Relaxed structures from a DFT study of Al(CH3CH(CH2)CH3)2(dmap) adsorbed on Al/Cu-terminated θ-CuAl2(101)

They can include metastable forms and reference structures, such as a clean host or a free molecule. Learned potentials proposed many of the starting structures, and made any amorphous part.

A slab (Al65C13Cu32H30NO), relaxed in rev-vdW-DF2 with the first 40 atoms held:
142
Lattice="14.366 0 0 -5.9777 13.0633 0 0 0 25" pbc="T T F"
Al 4.841 0.175 6
Al 9.481 1.808 6
Al -0.245 3.441 6
Al 4.395 5.074 6
Al 9.035 6.707 6
Al -0.691 8.339 6
Al 3.949 9.972 6
Al 8.589 11.605 6
Cu 0.677 1.055 6.348
Cu 5.317 2.688 6.348
Cu 9.958 4.321 6.348
Cu 0.232 5.954 6.348
Cu 4.872 7.587 6.348
Cu 9.512 9.22 6.348
Cu -0.214 10.852 6.348
Cu 4.426 12.485 6.348
Al 12.49 0.901 6.696
Al 2.764 2.534 6.696
Al 7.404 4.167 6.696
Al -2.322 5.8 6.696
Al 2.318 7.433 6.696
Al 6.958 9.066 6.696
Al -2.768 10.699 6.696
Al 1.872 12.332 6.696
Al 7.045 1.556 7.896
Al 11.685 3.189 7.896
Al 1.959 4.822 7.896
Al 6.599 6.455 7.896
Al -3.127 8.088 7.896
Al 1.513 9.721 7.896
Al 6.153 11.353 7.896
Al -3.573 12.986 7.896
Cu 4.492 1.402 8.244
Cu 9.132 3.035 8.244
Cu -0.594 4.668 8.244
Cu 4.046 6.301 8.244
Cu 8.686 7.934 8.244
Cu -1.04 9.567 8.244
Cu 3.6 11.2 8.244
Cu 8.24 12.833 8.244
Al 10.037 0.644 8.585
Al 0.296 2.276 8.581
Al 4.936 3.918 8.592
Al 9.591 5.543 8.581
Al -0.133 7.165 8.605
Al 4.517 8.815 8.581
Al 9.143 10.439 8.59
Al -0.582 12.072 8.588
Al 2.74 2.47 9.725
Al 2.31 7.41 9.734
Al 12.468 0.846 9.77
Al 7.384 4.12 9.758
Al -2.348 5.748 9.758
Al 6.941 9.02 9.767
Al -2.787 10.644 9.763
Al 1.855 12.294 9.755
Cu 3.635 0.085 10.143
Cu 8.277 1.731 10.148
Cu -1.457 3.358 10.149
Cu 7.833 6.625 10.14
Cu 2.749 9.91 10.122
Cu 7.383 11.524 10.149
Cu 3.18 5.036 10.213
Cu -1.897 8.26 10.15
Al 5.731 1.498 10.5
Al 10.357 3.157 10.504
Al 0.623 4.786 10.519
Al 5.288 6.438 10.505
Al 9.915 8.053 10.504
Al 0.192 9.712 10.496
Al 4.833 11.33 10.506
Al -4.893 12.938 10.504
Al 0.229 2.191 11.632
Al 4.903 3.822 11.57
Al 9.516 5.482 11.647
Al -0.195 7.13 11.627
Al 4.429 8.756 11.63
Al 9.962 0.58 11.651
Al 9.066 10.371 11.653
Al -0.651 12.015 11.662
Cu 7.434 0.351 12.039
Cu 12.066 1.976 12.039
Cu 2.347 3.562 11.96
Cu 6.99 5.249 12.037
Cu -2.736 6.876 12.033
Cu 1.909 8.542 11.979
Cu 6.535 10.15 12.044
Cu -3.183 11.763 12.036
Al 2.759 1.193 12.339
Al 7.4 2.854 12.345
Al 12.019 4.48 12.327
Al 6.99 7.759 12.33
Al -2.782 9.372 12.345
Al 1.917 11.033 12.324
Al 2.255 6.158 12.406
Al 6.509 12.648 12.359
H 4.587 5.854 13.692
O 2.585 6.008 14.275
H 0.898 8.814 14.538
C 4.004 5.871 14.636
H -0.478 7.747 14.6
H 4.415 7.962 14.583
H 4.002 3.721 14.722
H 1.271 3.601 14.819
H -0.823 5.143 14.952
H -1.32 10.376 15.07
C 0.347 8.143 15.226
C 4.383 7.168 15.345
C 4.268 4.57 15.37
H 2.93 9.417 15.393
H 0.281 2.284 15.476
H 0.306 10.916 15.533
H 12.633 3.767 15.602
H 5.341 4.495 15.605
Al 1.577 6.673 15.712
C 0.923 3.134 15.757
H 5.382 7.103 15.808
C -1.091 4.615 15.887
C -0.596 10.402 15.902
H -2.289 8.188 16.139
H 1.808 2.732 16.276
H 3.685 4.476 16.296
N 3.359 7.574 16.366
C -0.278 8.978 16.373
C 3.269 9.061 16.375
H -1.693 5.309 16.492
C 0.16 4.137 16.624
H 4.258 9.495 16.596
H -1.033 11.01 16.711
C -1.536 8.313 16.935
C 1.062 5.312 17.072
H 2.552 9.381 17.141
H 0.441 9.067 17.214
H -1.322 7.318 17.35
H -0.178 3.597 17.53
H 1.94 4.89 17.594
H 3.924 6.042 17.732
C 3.757 7.123 17.724
H -1.985 8.925 17.733
H 0.522 5.887 17.853
H 4.684 7.635 18.031
H 2.958 7.362 18.438

A slab (Al65C13Cu32H30NO), relaxed in rev-vdW-DF2 with the first 40 atoms held:
142
Lattice="14.366 0 0 -5.9777 13.0633 0 0 0 25" pbc="T T F"
Al 4.841 0.175 6
Al 9.481 1.808 6
Al -0.245 3.441 6
Al 4.395 5.074 6
Al 9.035 6.707 6
Al -0.691 8.339 6
Al 3.949 9.972 6
Al 8.589 11.605 6
Cu 0.677 1.055 6.348
Cu 5.317 2.688 6.348
Cu 9.958 4.321 6.348
Cu 0.232 5.954 6.348
Cu 4.872 7.587 6.348
Cu 9.512 9.22 6.348
Cu -0.214 10.852 6.348
Cu 4.426 12.485 6.348
Al 12.49 0.901 6.696
Al 2.764 2.534 6.696
Al 7.404 4.167 6.696
Al -2.322 5.8 6.696
Al 2.318 7.433 6.696
Al 6.958 9.066 6.696
Al -2.768 10.699 6.696
Al 1.872 12.332 6.696
Al 7.045 1.556 7.896
Al 11.685 3.189 7.896
Al 1.959 4.822 7.896
Al 6.599 6.455 7.896
Al -3.127 8.088 7.896
Al 1.513 9.721 7.896
Al 6.153 11.353 7.896
Al -3.573 12.986 7.896
Cu 4.492 1.402 8.244
Cu 9.132 3.035 8.244
Cu -0.594 4.668 8.244
Cu 4.046 6.301 8.244
Cu 8.686 7.934 8.244
Cu -1.04 9.567 8.244
Cu 3.6 11.2 8.244
Cu 8.24 12.833 8.244
Al 10.028 0.651 8.594
Al 0.311 2.277 8.584
Al 4.946 3.901 8.602
Al 9.601 5.552 8.579
Al -0.136 7.172 8.589
Al 4.505 8.806 8.585
Al 9.144 10.443 8.584
Al -0.601 12.073 8.576
Al 7.388 4.148 9.727
Al 1.848 12.26 9.708
Al 12.47 0.855 9.764
Al 2.737 2.482 9.769
Al -2.339 5.749 9.758
Al 2.3 7.375 9.763
Al 6.941 9.028 9.751
Al -2.793 10.647 9.763
Cu -1.449 3.358 10.143
Cu 3.185 4.992 10.148
Cu 7.834 6.638 10.135
Cu -1.899 8.256 10.142
Cu 2.749 9.878 10.141
Cu 3.631 0.101 10.154
Cu 8.267 1.774 10.203
Cu 7.385 11.529 10.15
Al 5.707 1.545 10.532
Al 10.375 3.17 10.509
Al 0.633 4.787 10.506
Al 5.278 6.436 10.493
Al 9.916 8.06 10.51
Al 0.201 9.651 10.495
Al 4.833 11.31 10.506
Al -4.9 12.955 10.505
Al 9.986 0.577 11.607
Al 9.511 5.475 11.633
Al -0.651 11.973 11.583
Al 0.228 2.218 11.651
Al 4.878 3.881 11.656
Al -0.214 7.103 11.655
Al 4.437 8.746 11.653
Al 9.074 10.378 11.653
Cu 7.45 0.282 11.917
Cu 12.072 1.984 12.047
Cu 2.344 3.612 12.042
Cu 6.988 5.262 11.995
Cu -2.741 6.878 12.026
Cu 1.907 8.49 12.035
Cu 6.543 10.149 12.037
Cu -3.184 11.775 12.037
Al 2.712 1.212 12.347
Al 12.063 4.488 12.337
Al 2.311 6.104 12.348
Al 6.981 7.763 12.32
Al -2.758 9.386 12.343
Al 1.864 10.98 12.325
Al 6.512 12.652 12.347
Al 7.364 2.901 12.442
H 5.331 0.92 13.971
H 7.779 0.627 14.258
O 7.395 2.656 14.328
H 9.765 5.034 14.456
H 9.868 2.036 14.693
H 8.511 6.222 14.736
C 7.232 1.325 14.923
H 4.852 4.158 14.87
H 4.2 6.56 14.91
C 5.772 0.922 14.98
H 5.966 6.401 14.977
H -2.868 6.709 15.119
C 9.06 5.396 15.231
H -0.298 12.961 15.379
C 5.034 6.19 15.527
H 10.247 7.92 15.459
H 5.194 1.608 15.615
Al 7.749 3.969 15.624
C 10.079 2.181 15.761
C 4.879 4.7 15.839
H 10.75 3.043 15.868
H 2.695 4.79 15.917
C 10.823 7.089 15.901
H 10.573 1.277 16.154
C 7.87 1.306 16.327
C 9.873 5.994 16.399
H 8.389 0.345 16.497
N 8.816 2.438 16.505
C 3.539 4.439 16.534
H 5.053 6.779 16.46
H 3.39 3.364 16.726
C 6.078 4.186 16.673
H -2.928 7.498 16.72
H 10.505 5.197 16.843
H 7.09 1.412 17.094
H 5.799 3.217 17.13
H 8.289 7.312 17.094
H 6.221 4.874 17.528
H 3.498 4.964 17.503
C 8.969 6.547 17.505
C 9.109 2.637 17.943
H 8.341 5.767 17.964
H 9.812 3.471 18.056
H 9.56 7.019 18.306
H 9.556 1.727 18.376
H 8.178 2.875 18.475

A slab (Al65C13Cu32H30NO), relaxed in rev-vdW-DF2 with the first 40 atoms held:
142
Lattice="14.366 0 0 -5.9777 13.0633 0 0 0 25" pbc="T T F"
Al 4.841 0.175 6
Al 9.481 1.808 6
Al -0.245 3.441 6
Al 4.395 5.074 6
Al 9.035 6.707 6
Al -0.691 8.339 6
Al 3.949 9.972 6
Al 8.589 11.605 6
Cu 0.677 1.055 6.348
Cu 5.317 2.688 6.348
Cu 9.958 4.321 6.348
Cu 0.232 5.954 6.348
Cu 4.872 7.587 6.348
Cu 9.512 9.22 6.348
Cu -0.214 10.852 6.348
Cu 4.426 12.485 6.348
Al 12.49 0.901 6.696
Al 2.764 2.534 6.696
Al 7.404 4.167 6.696
Al -2.322 5.8 6.696
Al 2.318 7.433 6.696
Al 6.958 9.066 6.696
Al -2.768 10.699 6.696
Al 1.872 12.332 6.696
Al 7.045 1.556 7.896
Al 11.685 3.189 7.896
Al 1.959 4.822 7.896
Al 6.599 6.455 7.896
Al -3.127 8.088 7.896
Al 1.513 9.721 7.896
Al 6.153 11.353 7.896
Al -3.573 12.986 7.896
Cu 4.492 1.402 8.244
Cu 9.132 3.035 8.244
Cu -0.594 4.668 8.244
Cu 4.046 6.301 8.244
Cu 8.686 7.934 8.244
Cu -1.04 9.567 8.244
Cu 3.6 11.2 8.244
Cu 8.24 12.833 8.244
Al 10.037 0.643 8.588
Al 0.312 2.276 8.586
Al 4.933 3.907 8.58
Al 9.577 5.551 8.593
Al -0.135 7.176 8.583
Al 4.506 8.799 8.599
Al 9.159 10.45 8.58
Al -0.584 12.07 8.592
Al 7.38 4.101 9.719
Al 6.951 9.047 9.726
Al 12.475 0.862 9.762
Al 2.741 2.478 9.771
Al -2.342 5.753 9.762
Al 2.292 7.375 9.765
Al -2.785 10.65 9.771
Al 1.852 12.28 9.763
Cu 3.633 0.093 10.149
Cu 8.276 1.718 10.143
Cu -1.448 3.364 10.149
Cu -1.895 8.257 10.144
Cu 2.738 9.897 10.149
Cu 7.39 11.546 10.123
Cu 3.18 4.99 10.15
Cu 7.819 6.668 10.211
Al 5.726 1.502 10.502
Al 10.371 3.132 10.502
Al 0.634 4.791 10.51
Al 5.262 6.407 10.516
Al 9.927 8.07 10.505
Al 0.185 9.688 10.505
Al 4.832 11.352 10.49
Al -4.893 12.961 10.507
Al 4.871 3.818 11.62
Al 9.542 5.458 11.579
Al -0.211 7.115 11.649
Al 4.45 8.768 11.582
Al 9.065 10.388 11.631
Al 9.961 0.586 11.667
Al 0.237 2.213 11.652
Al -0.662 12.005 11.655
Cu 7.432 0.333 12.037
Cu 12.075 1.98 12.04
Cu 2.343 3.607 12.043
Cu 6.99 5.188 11.952
Cu -2.739 6.881 12.041
Cu 1.902 8.506 12.026
Cu 6.549 10.175 11.975
Cu -3.192 11.78 12.045
Al 7.404 2.824 12.335
Al 12.04 4.485 12.346
Al -2.754 9.386 12.34
Al 1.859 11.008 12.346
Al 6.53 12.654 12.34
Al 2.759 1.215 12.36
Al 2.301 6.109 12.356
Al 6.872 7.788 12.386
H 9.146 7.593 13.734
H 4.155 8.826 14.196
O 7.121 7.61 14.264
H 5.098 10.254 14.531
H 8.812 9.673 14.64
H 5.84 5.215 14.667
H 8.661 5.413 14.721
C 8.536 7.56 14.661
C 4.614 9.395 15.036
H 4.645 3.969 15.076
H 2.847 10.59 15.286
C 8.862 6.267 15.387
C 8.805 8.871 15.395
H 7.187 11.012 15.4
C 5.337 4.71 15.507
H 2.157 8.2 15.492
H 9.932 6.252 15.646
Al 6.035 8.178 15.688
H 3.831 6.201 15.796
H 9.788 8.866 15.896
C 3.453 9.904 15.914
H 6.111 4.161 16.072
H 8.265 6.126 16.297
C 4.599 5.696 16.414
C 2.517 8.779 16.358
N 7.719 9.201 16.38
C 7.519 10.677 16.392
H 8.465 11.182 16.648
H 4.547 11.578 16.796
H 1.636 9.187 16.879
C 5.567 6.759 16.987
H 3.021 8.084 17.047
H 3.159 4.202 17.108
C 3.937 10.719 17.114
H 6.755 10.934 17.135
H 6.424 6.231 17.447
C 3.858 4.944 17.525
H 3.088 11.109 17.697
H 5.067 7.277 17.831
H 8.319 7.694 17.759
C 8.092 8.764 17.751
H 4.543 10.094 17.796
H 8.975 9.327 18.095
H 4.576 4.411 18.171
H 3.283 5.635 18.16
H 7.254 8.953 18.434

A slab (Al65C13Cu32H30NO), relaxed in rev-vdW-DF2 with the first 40 atoms held:
142
Lattice="14.366 0 0 -5.9777 13.0633 0 0 0 25" pbc="T T F"
Al 4.841 0.175 6
Al 9.481 1.808 6
Al -0.245 3.441 6
Al 4.395 5.074 6
Al 9.035 6.707 6
Al -0.691 8.339 6
Al 3.949 9.972 6
Al 8.589 11.605 6
Cu 0.677 1.055 6.348
Cu 5.317 2.688 6.348
Cu 9.958 4.321 6.348
Cu 0.232 5.954 6.348
Cu 4.872 7.587 6.348
Cu 9.512 9.22 6.348
Cu -0.214 10.852 6.348
Cu 4.426 12.485 6.348
Al 12.49 0.901 6.696
Al 2.764 2.534 6.696
Al 7.404 4.167 6.696
Al -2.322 5.8 6.696
Al 2.318 7.433 6.696
Al 6.958 9.066 6.696
Al -2.768 10.699 6.696
Al 1.872 12.332 6.696
Al 7.045 1.556 7.896
Al 11.685 3.189 7.896
Al 1.959 4.822 7.896
Al 6.599 6.455 7.896
Al -3.127 8.088 7.896
Al 1.513 9.721 7.896
Al 6.153 11.353 7.896
Al -3.573 12.986 7.896
Cu 4.492 1.402 8.244
Cu 9.132 3.035 8.244
Cu -0.594 4.668 8.244
Cu 4.046 6.301 8.244
Cu 8.686 7.934 8.244
Cu -1.04 9.567 8.244
Cu 3.6 11.2 8.244
Cu 8.24 12.833 8.244
Al 10.051 0.653 8.58
Al 0.308 2.273 8.592
Al 4.95 3.908 8.588
Al 9.591 5.542 8.586
Al -0.154 7.173 8.58
Al 4.491 8.817 8.593
Al 9.144 10.441 8.583
Al -0.581 12.064 8.599
Al 2.294 7.366 9.718
Al 1.865 12.313 9.724
Al 12.473 0.853 9.771
Al 2.744 2.482 9.763
Al 7.389 4.128 9.761
Al -2.345 5.744 9.771
Al 6.938 9.019 9.761
Al -2.795 10.641 9.765
Cu 3.63 0.099 10.149
Cu 8.282 1.748 10.122
Cu -1.453 3.358 10.149
Cu 3.19 4.984 10.143
Cu 7.832 6.63 10.148
Cu 7.385 11.523 10.144
Cu -1.906 8.256 10.151
Cu 2.733 9.934 10.211
Al 5.724 1.555 10.49
Al 10.365 3.163 10.507
Al 0.64 4.767 10.502
Al 5.286 6.396 10.501
Al 9.913 8.058 10.51
Al 0.176 9.671 10.514
Al 4.84 11.336 10.505
Al -4.901 12.953 10.505
Al 9.956 0.59 11.635
Al -0.216 7.082 11.619
Al 4.458 8.722 11.573
Al 9.069 10.381 11.649
Al -0.638 12.032 11.582
Al 0.23 2.207 11.655
Al 4.876 3.851 11.668
Al 9.516 5.478 11.651
Cu 1.904 8.451 11.95
Cu 7.441 0.378 11.972
Cu 12.066 1.982 12.046
Cu 2.347 3.598 12.037
Cu 6.99 5.246 12.04
Cu -2.745 6.873 12.043
Cu 6.541 10.146 12.041
Cu -3.184 11.773 12.028
Al 2.751 1.21 12.346
Al 7.428 2.858 12.338
Al 2.313 6.088 12.336
Al 6.954 7.751 12.345
Al 6.525 12.652 12.341
Al 12.039 4.481 12.36
Al -2.786 9.376 12.358
Al 1.784 11.055 12.382
H 4.049 10.77 13.733
H -0.893 12.205 14.198
O 2.026 10.87 14.26
H 6.089 0.528 14.526
H 0.629 8.541 14.64
H 3.801 12.859 14.645
H 3.477 8.61 14.707
C 3.437 10.759 14.659
H -0.614 7.341 15.047
C -0.408 12.755 15.035
H 3.856 0.961 15.286
H 8.212 1.202 15.415
C 3.707 9.451 15.379
C 3.76 12.056 15.397
C 0.11 8.05 15.479
H -2.908 11.663 15.505
H 4.773 9.392 15.646
Al 0.963 11.479 15.684
H -1.331 9.6 15.788
C 4.435 0.253 15.915
H 4.741 12.008 15.898
H 0.864 7.466 16.036
H 3.098 9.328 16.284
C 8.531 0.846 16.404
C -0.582 9.058 16.398
C -2.523 12.232 16.367
N 2.687 12.426 16.382
H 9.5 1.306 16.661
H 5.603 1.882 16.786
H -3.385 12.676 16.889
C 0.433 10.075 16.976
C 4.957 1.051 17.11
H -2.073 7.613 17.088
H -2.044 11.52 17.058
H 7.781 1.132 17.15
H 1.265 9.507 17.432
C -1.347 8.328 17.506
H 4.128 1.482 17.694
H 5.537 0.404 17.794
H -0.043 10.61 17.823
H 3.218 10.884 17.751
C 3.04 11.963 17.75
H -0.648 7.767 18.148
H -1.896 9.037 18.146
H 3.947 12.483 18.099
H 2.21 12.184 18.435
